First-principles data

GaN (gallium nitride), complex of nitrogen-site phosphorus and fluorine at an interstitial site, charge 0, spin 1/2, about Cs symmetry, nucleus: Ga with 4 N at 1.96 to 1.98 Å, 3.18 Å from the atom with the most spin by r2SCAN on HSE06 geometries (remark: this charge is never the stable one) => ⁶⁹Ga nuclear quadrupole coupling eQV_zz/h -5.87 MHz, Voronoi spin population of the atom -0.001 electrons